According to r2SCAN+rVV10, CeTeBr (#62) has an area-weighted mean surface energy from the Wulff construction of 0.31 J/m^2 and an energy of formation of a 5 nm nanocrystal of -1.792 eV atom⁻¹.
According to r²SCAN, MoKO3 (#221) (remark: with most of the surface rearranged) has an area-weighted mean surface energy from the Wulff construction of 0.92 J/m^2, a flatness of the equilibrium crystal shape of 1, a particle elongation (Gibbs–Wulff construction) of 1, an ECS sphericity of 0.96 and an energy of formation of a 5 nm nanocrystal of -2.146 eV atom⁻¹.
At the r2SCAN+rVV10 level, Ta10S21 (Pmma) shows an area-weighted mean surface energy from the Wulff construction of 0.64 J/m^2, a proportion of the equilibrium particle surface occupied by the dominant facet type of 40 %, a flatness of the equilibrium crystal shape of 1.32, a particle elongation (Gibbs–Wulff construction) of 1.26, an ECS sphericity of 0.84 and an energy of formation of a 5 nm nanocrystal of -1.039 eV atom⁻¹.
At the r²SCAN level, ReBaAsO7 (#4) shows an area-weighted mean surface energy from the Wulff construction of 0.40 J/m^2 and a proportion of the equilibrium particle surface occupied by the dominant facet type of 33 %.
At the r²SCAN level, TaHf2N3 (#164) shows an area-weighted mean surface energy from the Wulff construction of 1.51 J/m^2, a proportion of the equilibrium particle surface occupied by the dominant facet type of 81 %, a flatness of the equilibrium crystal shape of 1.02, a particle elongation (Gibbs–Wulff construction) of 1, an ECS sphericity of 0.84 and an energy of formation of a 5 nm nanocrystal of -1.433 eV atom⁻¹.
According to r²SCAN, Ru3ZrC (#221) has an area-weighted mean surface energy from the Wulff construction of 2.71 J/m^2, a proportion of the equilibrium particle surface occupied by the dominant facet type of 36 %, a flatness of the equilibrium crystal shape of 1, a particle elongation (Gibbs–Wulff construction) of 1, an ECS sphericity of 0.96 and an energy of formation of a 5 nm nanocrystal of -0.086 eV atom⁻¹.
At the r²SCAN level, BaTi16N20 (R-3m) shows an area-weighted mean surface energy from the Wulff construction of 0.95 J/m^2 and a particle elongation (Gibbs–Wulff construction) of 1.
According to r²SCAN, Zr5Sc2GeSe14 (#2) has an area-weighted mean surface energy from the Wulff construction of 0.17 J/m^2, a proportion of the equilibrium particle surface occupied by the dominant facet type of 76 %, a flatness of the equilibrium crystal shape of 5.58, a particle elongation (Gibbs–Wulff construction) of 1.14, an ECS sphericity of 0.56 and an energy of formation of a 5 nm nanocrystal of -1.456 eV atom⁻¹.
According to r²SCAN, NbPbF7 (#205) (remark: with most of the surface rearranged) has an area-weighted mean surface energy from the Wulff construction of 0.29 J/m^2, a flatness of the equilibrium crystal shape of 1, a particle elongation (Gibbs–Wulff construction) of 1, an ECS sphericity of 0.94 and an energy of formation of a 5 nm nanocrystal of -3.130 eV atom⁻¹.
At the r²SCAN level, Nb4O3N (#223) shows an area-weighted mean surface energy from the Wulff construction of 1.96 J/m^2, a proportion of the equilibrium particle surface occupied by the dominant facet type of 48 %, a flatness of the equilibrium crystal shape of 1, a particle elongation (Gibbs–Wulff construction) of 1, an ECS sphericity of 0.93 and an energy of formation of a 5 nm nanocrystal of -1.773 eV atom⁻¹.
At the r²SCAN level, Hf8Si8PS7 (#99) shows an area-weighted mean surface energy from the Wulff construction of 0.87 J/m^2, a proportion of the equilibrium particle surface occupied by the dominant facet type of 58 %, a flatness of the equilibrium crystal shape of 3.09, a particle elongation (Gibbs–Wulff construction) of 1, an ECS sphericity of 0.75 and an energy of formation of a 5 nm nanocrystal of -1.075 eV atom⁻¹.
According to r²SCAN, hexagonal lanthana has an area-weighted mean surface energy from the Wulff construction of 0.79 J/m^2, a proportion of the equilibrium particle surface occupied by the dominant facet type of 69 %, a flatness of the equilibrium crystal shape of 1.06, a particle elongation (Gibbs–Wulff construction) of 1, an ECS sphericity of 0.87 and an energy of formation of a 5 nm nanocrystal of -3.571 eV atom⁻¹.
At the r²SCAN level, Hg2Hf3B4 (#164) shows an area-weighted mean surface energy from the Wulff construction of 1.60 J/m^2, a proportion of the equilibrium particle surface occupied by the dominant facet type of 43 %, a flatness of the equilibrium crystal shape of 1.96, a particle elongation (Gibbs–Wulff construction) of 1, an ECS sphericity of 0.86 and an energy of formation of a 5 nm nanocrystal of -0.543 eV atom⁻¹.
At the r2SCAN+U level, potassium cuprate(III) (#62) shows an area-weighted mean surface energy from the Wulff construction of 0.35 J/m^2, a proportion of the equilibrium particle surface occupied by the dominant facet type of 46 %, a flatness of the equilibrium crystal shape of 1.81, a particle elongation (Gibbs–Wulff construction) of 3.34, an ECS sphericity of 0.69 and an energy of formation of a 5 nm nanocrystal of -1.058 eV atom⁻¹.
According to r²SCAN, Ta4TiAlLa4TlO20 (#2) has an area-weighted mean surface energy from the Wulff construction of 0.26 J/m^2, a proportion of the equilibrium particle surface occupied by the dominant facet type of 83 %, a flatness of the equilibrium crystal shape of 9.27, a particle elongation (Gibbs–Wulff construction) of 1.02 and an ECS sphericity of 0.45.
According to r²SCAN, HfBa3O5 (#130) (remark: with most of the surface rearranged) has an area-weighted mean surface energy from the Wulff construction of 0.60 J/m^2, a proportion of the equilibrium particle surface occupied by the dominant facet type of 46 %, a flatness of the equilibrium crystal shape of 1, a particle elongation (Gibbs–Wulff construction) of 1, an ECS sphericity of 0.90 and an energy of formation of a 5 nm nanocrystal of -3.055 eV atom⁻¹.
According to r²SCAN, Hg4Zr6Sc3B16 (#164) has an area-weighted mean surface energy from the Wulff construction of 0.81 J/m^2, a proportion of the equilibrium particle surface occupied by the dominant facet type of 77 %, a flatness of the equilibrium crystal shape of 7.03 and a particle elongation (Gibbs–Wulff construction) of 1.
At the r2SCAN+rVV10 level, ThAu2Br4Cl2 (#136) (face: (0 0 1)) shows an area-weighted mean surface energy from the Wulff construction of 0.14 J/m^2, a flatness of the equilibrium crystal shape of 1, a particle elongation (Gibbs–Wulff construction) of 1.19, an energy of formation of a 5 nm nanocrystal of -1.063 eV atom⁻¹ and a proportion of the equilibrium crystal habit covered by {001} faces of 18 %.
According to r2SCAN+rVV10, VCuRb2Se4 (#70) has an area-weighted mean surface energy from the Wulff construction of 0.31 J/m^2, a proportion of the equilibrium particle surface occupied by the dominant facet type of 45 %, a flatness of the equilibrium crystal shape of 1.23, a particle elongation (Gibbs–Wulff construction) of 2.39, an ECS sphericity of 0.82 and an energy of formation of a 5 nm nanocrystal of -0.985 eV atom⁻¹.
According to r2SCAN+rVV10, Hg11Te12 (#111) has an area-weighted mean surface energy from the Wulff construction of 0.23 J/m^2, a flatness of the equilibrium crystal shape of 1.31, a particle elongation (Gibbs–Wulff construction) of 1, an ECS sphericity of 0.93 and an energy of formation of a 5 nm nanocrystal of -0.042 eV atom⁻¹.
At the r2SCAN+rVV10 level, Bi4Ni4Y5CsTe2 (#164) shows an area-weighted mean surface energy from the Wulff construction of 0.75 J/m^2, a proportion of the equilibrium particle surface occupied by the dominant facet type of 51 %, a flatness of the equilibrium crystal shape of 2.18, a particle elongation (Gibbs–Wulff construction) of 1, an ECS sphericity of 0.81 and an energy of formation of a 5 nm nanocrystal of -0.782 eV atom⁻¹.
At the LDA level, TaZr3C4 (#221) shows an area-weighted mean surface energy from the Wulff construction of 1.88 J/m^2, a proportion of the equilibrium particle surface occupied by the dominant facet type of 100 %, a flatness of the equilibrium crystal shape of 1, a particle elongation (Gibbs–Wulff construction) of 1, an ECS sphericity of 0.81 and an energy of formation of a 5 nm nanocrystal of -0.670 eV atom⁻¹.
According to r2SCAN+rVV10, K2InAlSe4 (I-42m) has an area-weighted mean surface energy from the Wulff construction of 0.41 J/m^2, a proportion of the equilibrium particle surface occupied by the dominant facet type of 35 %, a flatness of the equilibrium crystal shape of 1, a particle elongation (Gibbs–Wulff construction) of 1.94, an ECS sphericity of 0.90 and an energy of formation of a 5 nm nanocrystal of -1.120 eV atom⁻¹.
According to r²SCAN, Sc11KSe16 (#166) has an area-weighted mean surface energy from the Wulff construction of 0.25 J/m^2, a proportion of the equilibrium particle surface occupied by the dominant facet type of 65 %, a flatness of the equilibrium crystal shape of 3.91, a particle elongation (Gibbs–Wulff construction) of 1, an ECS sphericity of 0.67 and an energy of formation of a 5 nm nanocrystal of -1.851 eV atom⁻¹.